Calculated properties

We ran Boltzmann equation in PET-OMat, on a structure that the potential relaxed and DFT didn't on cubic MgCoCr4O8 (space group F-43m) (temperature: 300) and found that its mean frequency-normalised phonon linewidth at 300 K from MLIP-based Boltzmann transport is 0.50 %, its ratio of coherences' conductivity κC to total lattice thermal conductivity at 300 K (Boltzmann equation, machine-learned force field) is 1.00 %, its Γ_4ph/Γ_total of heat-carrying modes (300 K, BTE, ML potential) is 3.0 % and its cutoff MFP giving half of the total lattice thermal conductivity at 300 K by the BTE with a machine-learned force field is 208.1 nm.